According to r2SCAN with independent particles and B3LYP's gap, at 589 nm, Cu2Al2Se3S (C2) (gap: own, wavelength: 589, thickness: 500) has a refractive index n at 589 nm (below the direct band gap) of 2.53 and a birefringence at 589 nm (if below the direct band gap) of 0.038. At the r2SCAN+U with independent particles and HSE06's gap, at 589 nm level, Mn2TiO4 (P4322) (gap: HSE06, wavelength: 589, thickness: 500) shows a refractive index n at 589 nm (below the direct band gap) of 2.25 and a birefringence at 589 nm (if below the direct band gap) of 0.024.